At the r²SCAN level, Ru (P63/mmc) (in biaxial tension in (11-20), equal strains in the plane, free along its normal) shows a strain along the plane normal under 0.8% biaxial strain of -0.5 %, a strain along the plane normal under 2% biaxial strain of -1.1 %, a strain along the plane normal under 4% biaxial strain of -2.1 % and a strain along the plane normal under 6% biaxial strain of -3.0 %.